First-principles data

[vdW-DF2] silver iodide AgI3 [R-3m], at 4.5 GPa: calculated Eg = 0.0 eV
[WC] Ca-Co-Ni-Ga compound CaCoNiGa2 [P4_2/mmc]: calculated Eg = 0.0 eV